First-principles data

compound  symmetry  system  theory  remark  result
TMS-silylated amorphous SiO2 with 2.1 O-SiMe3 and 2.1 OH per nm²  -  Cl atom (bonded to Hf; Cl-Hf 2.40 Å; one of 2 alike) of intact adsorbed HfCl4, adsorption density 0.69 nm⁻²  HSE06 ΔSCF on r2SCAN+rVV10 geometries  its lab check passed, but had no case like this; one small patch, and a learned potential made the glass; the surface is metastable, as it has a lower form  E_B(Cl 2p3/2) (adsorbate-free surface E_vac = 0, calibrated to one experimental line) 203.14 eV
ZrO2 in space group Pca2₁ (No. 29)  -  +1% biaxial strain relative to the polar phase's (101) plane, lowest-energy orientation for this phase  r2SCAN+rVV10  not checked against measurements  ΔE relative to the polar Pca2_1 film -0.4 meV per formula unit
alpha-phase Al2O3 with a clean exposed (1-102) plane  -  ordered monolayer of the amine C8H19N (R-NH2 → RNH2*, R = octyl), Γ = 2.74 molecules nm⁻², 2/cell  optB88-vdW on rev-vdW-DF2 geometries  not checked against measurements  energy change per molecule on reaction of the gas with the uncoated surface (negative if energy is released) -2.59 eV
rutile TiO2  -  point defect Mg_{Ti}, total spin moment of 1 μB in the -1 charge state and 0 μB in the -2 charge state  HISS + one-dimensional multiphonon theory with HSE06 coupling  one charge is never the lowest (negative U); depends on the cell's size; the host also self-traps holes; from an extrapolated curve; other routes probably dominate; such values missed their lab check badly, and real capture can be far faster  direct multiphonon-emission cross section for valence-band hole capture at 300 K, q = -2 4.9e-15 cm²
gaseous MoOBr  -  name: bromooxomolybdenum  binary-encounter-Bethe (BEB) theory on G0W0 levels//ωB97X-D3(BJ)  not checked against measurements  peak electron-impact total ionization cross section (TICS) 10.9 Å²; electron energy E_max at peak ionization cross section 70 eV
wurtzite AlN  P6_3mc, no. 186  Hf_{Al}–Ge_{Al} pair, charge +1, spin 1/2, about C1 symmetry, nucleus: Hf with 4 N at 2.02 to 2.08 Å, part of the defect, 2.89 Å from the atom with the most spin  r2SCAN on HSE06 geometries  this charge is never the stable one  spin density integrated over the atom's Voronoi cell 0.183 electrons
initially bare MgO(100), after adsorbing 11.4 HBr per nm²  -  reaction HBr(g) → HBr(surface, split or whole), 1.41 nm² cell  HSE06//r2SCAN+rVV10  not checked against measurements; a rebuilt layer, which a real surface needn't reach  coverage-averaged reaction energy, 8.5 nm⁻² → this coverage -0.32 eV
indium zinc oxide (amorphous, 1 In per 1 Zn)  -  hydroxyl's O at interstitial H (charge +1)  r2SCAN with half a core hole  such values missed their lab check; a learned potential made the glass; some sites aren't minima in HSE06; some sites include a lasting rearrangement of the glass  maximum signed shift among 28 sites of the O K-edge NEXAFS onset from that of the same atom in the defect-free cell 2.74 eV; 1σ spread in the O K-edge onset shift across 28 sites 0.36 eV; avg. O K-edge XAS ΔE_onset (9 sites bonded to 2 In + 1 Zn, ref. same atom without defect) 1.91 eV; mean change in the O K-edge absorption threshold of each atom on introducing the defect, over the 8 O atoms bonded to 3 In 1.97 eV; avg. O K-edge XAS ΔE_onset (6 sites bonded to 1 In + 2 Zn, ref. same atom without defect) 2.16 eV; mean change in the O K-edge absorption threshold of each atom on introducing the defect, over the 4 O atoms bonded to 3 Zn 2.00 eV
COOH adsorbed on Ru(0001) precovered with 3.1 Me-amd per nm²  -  1.59 nm² cell, Me-amd: N,N'-dimethylacetamidinate  rev-vdW-DF2  -  shortest O-Ru distance (adsorbate O, surface Ru) 2.20 angstrom; shortest C-Ru distance (adsorbate C, surface Ru) 2.00 angstrom; d_max(O-C) within the adsorbate 1.37 angstrom; intramolecular O–H bond length of the adsorbed species 0.98 angstrom
hydroxylated (001) face of monoclinic-phase HfO2 bearing 7.6 bridging OH groups per square nanometer  -  N atom (bonded to 2 C and Hf, and to Hf of the surface) of intact adsorbed HfCp(NMe2)3, adsorption density 0.95 nm⁻²  r2SCAN ΔSCF on r2SCAN+rVV10 geometries  not checked against measurements; partly dissociated, with a bond stretched by over 18%; at best metastable, as a reacted form is lower  N 1s core-level shift (CLS) vs. N bonded to 2 C and Hf in gas-phase CpHf(NMe2)3, averaged over 3 such atoms -0.31 eV; ΔBE_initial(N 1s) vs. N bonded to 2 C and Hf in gas-phase HfCp(NMe2)3, 3-atom mean 0.78 eV; ΔBE_FS(N 1s) vs. N bonded to 2 C and Hf in gas-phase CpHf(NMe2)3, averaged over 3 such atoms -1.09 eV
beta-Si3N4  -  Hf_{Si}–Ge_{Si} pair, in the q = -2 charge state  r2SCAN meta-GGA  -  Bader charge on a single N atom at 3.4 Å from the defect centre, the lower of 2 distinct values there -2.33 e; Bader charge on a single N atom at 3.4 Å from the defect centre, the higher of 2 distinct values there -2.23 e; atoms-in-molecules (AIM) charge of one nitrogen atom 3.6 Å from the defect's center -2.33 e; atoms-in-molecules (AIM) charge of one silicon atom 3.8 Å from the defect's center 3.11 e; atoms-in-molecules (AIM) charge of one silicon atom 3.9 Å from the defect's center 3.11 e; atoms-in-molecules (AIM) charge of one silicon atom 4.0 Å from the defect's center 3.11 e
indium zinc oxide (amorphous, 2 In per 1 Zn)  -  O atom (neighbours In at 2.04 Å (which has 6 O), In at 2.05 Å (5 O), In at 2.11 Å (5 O)), quenched structure 8, no defects, broadening of 1 eV, energy axis shifted so the ZnO peak matches experiment  LAK with a full core hole on r2SCAN geometries  not checked against measurements; a learned potential made the glass  O K-edge absorption cross section at the 1st of 2 peaks 0.74 Mb; cross section at the 2nd of 2 maxima in the O K-edge NEXAFS 0.96 Mb
zircon (ZrSiO4)  -  point defect B_{i}  HSE06 hybrid DFT  a lower state may be missing; a further charge may be stable; this method missed its lab check  highest stable charge q 3 e; lowest value of q among the stable charge states -3 e
indium gallium oxide (amorphous, 1 In per 2 Ga)  -  In atom (with a share of the trapped electrons; neighbours O at 2.08, 2.23, 2.41 and 2.51 Å; nearest metal Ga at 2.69 Å; 1.58 Å from the defect) at an O vacancy holding one H (charge -1; as H on metal; the missing O was bonded to 1 In and 2 Ga; nearest metals Ga at 1.5 Å, In at 1.6 Å, Ga at 2.3 Å, Ga at 3.3 Å and In at 3.4 Å)  r2SCAN meta-GGA  not checked against measurements; a learned potential made the glass; metals trap two of the electrons, and in HSE06 such forms are almost never as stable as charge +1; without the cell's charged background, about 0.2 eV higher per unit of positive charge; with the core hole its sign may differ  In 1s XPS binding energy shift (initial-state approximation) referenced to the mean of all In sites in the defect-free film 0.21 eV; initial-state indium 1s core-electron binding energy minus that of the same atom without the defect 0.02 eV
HfI4 + GeH4 → HfHI3 + GeH3I (gas-phase ligand exchange)  -  -  r2SCAN-D4//ωB97X-D3(BJ)  not checked against measurements  singlet TS enthalpy relative to isolated reactants (T = 298 K) 123.0 kJ/mol
bare wurtzite ZnO(10-10)  -  ordered monolayer of the amine C6H7N (R-NH2 → RNH2*, R = phenyl), 2.39 molecules per nm², 2 per cell  rev-vdW-DF2  -  mean number of adsorbate–substrate bonds 1 per molecule; mean d(N_mol–Zn_surf) 2.12 angstrom